[optB88-vdW//rev-vdW-DF2] MoCl(ads) → Mo(ads) + Cl(ads) on Si-covered Mo(321) (16.2 Si atoms/nm²), supercell area of 1.11 nm² (remark: the same calculation in rev-vdW-DF2 missed its lab check on clean surfaces' barriers; the surface itself rearranges): ETS − EIS, with the adsorbed reactant as initial state = 0.56 eV, ΔETS relative to the clean surface (gas-phase reference for both) = 0.90 eV
[optB88-vdW//rev-vdW-DF2] the reaction Ru(cymene)* → Ru(cyclo[C(CH(CH2)(CH3))CHCHC(CH3)CHCH])* + H* on Ru(10-15), cymene: p-cymene (remark: the same calculation in rev-vdW-DF2 missed its lab check): ETS − EIS, with the adsorbed reactant as initial state = 0.45 eV
[optB88-vdW//rev-vdW-DF2] reaction RhO(EtCp)* → RhO* + (EtCp)* on Rh(111) (remark: the same calculation in rev-vdW-DF2 missed its lab check; DFT didn't follow the whole path): ETS − EIS, with the adsorbed reactant as initial state = 0.94 eV